Compound & Symmetry & Case & Method & Result \\
\hline
V2Mo4N7 & P63mc & - & r²SCAN, harmonic & lowest optical phonon at Γ (negative if imaginary) by r2SCAN 51 cm⁻¹; highest phonon at Γ without the LO shift by r2SCAN 1137 cm⁻¹; lowest phonon among the waves that double the cell (negative if imaginary) by r2SCAN 26 cm⁻¹; most imaginary phonon (negative, or 0 if there is none) by r2SCAN 0 cm⁻¹; top of the phonon spectrum by r2SCAN 1137 cm⁻¹; mean phonon frequency by r2SCAN 441 cm⁻¹ \\
Co2HfGe & Fm-3m, cubic & - & DFT (r2SCAN) & density 11.36 g/cm³; cohesive energy 5.36 eV/atom; states at Fermi level 0.17 per eV per atom \\
CaLaAlSiN4 & P21, monoclinic & - & hybrid DFT (HSE06) & computed band gap 3.17 eV \\
ordered Ga0.5Al1.5O3 & P-1, triclinic & carriers: electrons & HSE06 with spin-orbit coupling where it matters, over all directions & mean electron mass 0.38 m_e \\
WMo2C2O2(01-15) surface & R-3m, rhombohedral & - & DFT (r2SCAN) & surface energy 3.04 J/m2 \\
LuHO & F-43m, cubic & - & hybrid DFT (HSE06) & computed band gap 5.04 eV \\
W3Cl2F14 & P-1, triclinic & - & r²SCAN+rVV10 & density 4.67 g/cm³; energy above competing phases 36 meV/atom; cohesive energy 4.70 eV/atom \\
Sr7Ge2S6 & Fmm2, orthorhombic & - & DFT (r2SCAN) & net moment 0.00 μB/atom \\